Calculated properties

Task: estimate the GGA-PBEsol result for wurtzite AlN with Ca on 6.25% of the cation sites and compensating vacancies on 2.08% of the N sites (zero external stress, single Al₄₅Ca₃N₄₇ SQS cell, concerted ferroelectric switching via layered hexagonal geometry) (remark: the same calculation in r2SCAN+rVV10 missed its lab check; real films switch at far lower fields).
Answer: intrinsic coercive field from the path's steepest slope (forward) 24.0 MV/cm and intrinsic coercive field from the path's steepest slope (backward) 24.5 MV/cm

Task: estimate the rev-vdW-DF2 result for Al(CH₃)₃F adsorbed on RuAl(110) exposing both Al and Ru atoms (remark: a bond is so stretched that an adsorbate may be little more than its pieces; some starts fell apart, so it may be short-lived).
Answer: shortest bond from adsorbate Al to surface Ru 2.69 Å, shortest bond from adsorbate Al to surface Al 2.79 Å, shortest bond from adsorbate C to surface Ru 2.23 Å, shortest bond from adsorbate H to surface Ru 1.83 Å, shortest bond from adsorbate F to surface Al 1.93 Å and longest Al-C bond length within the adsorbate 2.00 Å

Task: estimate the r²SCAN result for AlSb (F-43m) with Si on 1.56% of the Al sites (2.7×10²⁰ cm⁻³) (periodic array of neutral dopants, at the undoped r2SCAN+rVV10 lattice, no spin-orbit coupling) (remark: not checked against measurements; one dopant per cell can't show mixed charge states).
Answer: number of free carriers per dopant in the host's bands 0.00

Task: estimate the r²SCAN result for a Ga atom (neighbours O at 1.81, 1.90, 1.92 and 2.03 Å; nearest metal Ga at 2.84 Å; 2.18 Å from the defect) at an O vacancy with one H 2.1 Å away (charge 0; as H on metal; the missing O was bonded to 2 Ga; the metals nearest to the vacant site are Ga at 1.2 Å, Ga at 2.2 Å, Ga at 3.2 Å, Ga at 3.5 Å and Ga at 3.5 Å) in amorphous Ga₂O₃ (remark: not checked against measurements; a learned potential made the glass; this method's Ga and In couplings were 30 to 70% too small in two measured radicals; the isotropic part lacks core polarization; this form is never the stable one in HSE06).
Answer: isotropic ⁶⁹Ga hyperfine coupling 215 MHz, principal ⁶⁹Ga hyperfine value (smallest in size) 200 MHz, principal ⁶⁹Ga hyperfine value (middle in size) 203 MHz and principal ⁶⁹Ga hyperfine value (largest in size) 241 MHz

Task: estimate the G0W0@ωB97X-D3(BJ)//ωB97X-D3(BJ) result for gaseous ZrCl3(OSiMe3) (name: trichloro(trimethylsiloxo)zirconium) (remark: not checked against measurements).
Answer: binding energy of occupied level 7 (counted from the highest, with levels of like energy grouped) 13.5 eV, binding energy of occupied level 8 (counted from the highest, with levels of like energy grouped) 13.7 eV, binding energy of occupied level 9 (counted from the highest, with levels of like energy grouped) 14.0 eV, binding energy of occupied level 10 (counted from the highest, with levels of like energy grouped) 14.4 eV, binding energy of occupied level 11 (counted from the highest, with levels of like energy grouped) 14.8 eV and binding energy of occupied level 12 (counted from the highest, with levels of like energy grouped) 15.1 eV

Task: estimate the r²SCAN result for Al on Si's site next to a vacancy of O in HfSiO4 in I41/amd (charge 0, Cs symmetry, local vibrational mode: the 2nd highest of 2, mainly a stretch of O-Al, in a phonon gap).
Answer: share of the mode's kinetic energy (on an O 1.72 Å from the defect's Al, the highest in share of 3 such) 0.54, share of the mode's kinetic energy (on the defect's Al) 0.13, share of the mode's kinetic energy (on an O 1.72 Å from the defect's Al, the 2nd highest in share of 3 such) 0.08 and share of the mode's kinetic energy (on an O 1.72 Å from the defect's Al, the 3rd highest in share of 3 such) 0.07

Q: What does rev-vdW-DF2 give for the activated complex for fluorine diffusion into the silicon-terminated (110) face of Mo₃Si (10.3 at./nm² of adsorbed F (7 per simulation cell), path linking the weakest-bound atom's most stable surface and subsurface (to 2.15 Å depth) sites, others as surface spectators) (remark: the saddle leads to a state with another adatom moved)?
A: The height of F above the clean surface's top atoms is -2.21 Å, the distance from F to the nearest Si is 1.78 Å, the distance from F to the nearest Mo is 2.11 Å, the distance from F to the nearest other F of the layer is 4.08 Å and the Bader charge of F is -0.95 e.

Q: What does HSE06 ΔSCF on r2SCAN geometries give for an O atom (neighbours Ga at 1.83 Å (which has 4 O), Zn at 1.97 Å (3 O), In at 2.13 Å (4 O); 2.75 Å from the defect) at an O vacancy (charge 0; the missing O was bonded to 2 In and 1 Zn; nearest metals In at 1.7 Å, In at 1.9 Å, Zn at 2.0 Å, Zn at 2.9 Å and Ga at 3.6 Å) in amorphous In-Ga-Zn oxide (In:Ga:Zn = 2:1:2) (remark: not checked against measurements; a learned potential made the glass)?
A: The core-level O 1s binding-energy shift (relative to its element's mean in the defect-free film) is -0.24 eV.

Task: estimate the transition-state theory on RPBE with PBEsol's prefactor result for a single Al adatom at a B-type step on Al(111) with 50% Ti in the edge row, at every other site (remark: the same calculation in r2SCAN+rVV10 missed its lab check on barriers; the slab's magnetism may be an artefact; the added element's arrangement is assumed; the prefactor is assumed, and may be tenfold off; only a scale, as the barrier is under 3 kT).
Answer: rate per path of descending the step by exchange (25 °C) 2.8e+12 s⁻¹, rate per path of descending the step by exchange (100 °C) 2.8e+12 s⁻¹, rate per path of descending the step by exchange (250 °C) 2.8e+12 s⁻¹ and rate per path of descending the step by exchange (400 °C) 2.9e+12 s⁻¹

Task: estimate the r2SCAN+rVV10//rev-vdW-DF2 result for SiH₂I₂ on MnP-type RhSi(011) (axes b < a < c), Si termination, precovered with 10.1 F per nm² (surface cell area 1.58 nm²) (remark: the same calculation in rev-vdW-DF2 missed its lab check on clean surfaces; the surface itself rearranges; the layer rearranges into a lower form than its reference; the layer has a lower arrangement that the search missed; may include a further rebuilding of the surface).
Answer: adsorption energy (negative if bound) -1.47 eV

Q: What does RPBE on r2SCAN geometries give for Mo migration by the vacancy mechanism in IrAl in Pm-3m (on Ir's site, paired with a vacancy of Ir) (remark: the same calculation in r2SCAN missed its lab check; may not be converged with the cell's size; a structure wasn't relaxed in its final electronic state; an upper bound)?
A: The activation energy of diffusion at a fixed vacancy concentration is 4.75 eV.

Q: What does RPBE//rev-vdW-DF2 give for the reaction ZrCl4(g) + Si2Cl6(g) + 5 H2(g) → ZrSi2(s) + 10 HCl(g) (remark: this method missed its lab check, putting depositions too far uphill)?
A: The electronic reaction energy is 7.62 eV, the reaction free energy with each gas at 1 bar (200 °C) is 5.53 eV, the reaction free energy with each gas at 1 bar (300 °C) is 5.10 eV and the reaction free energy with each gas at 1 bar (400 °C) is 4.67 eV.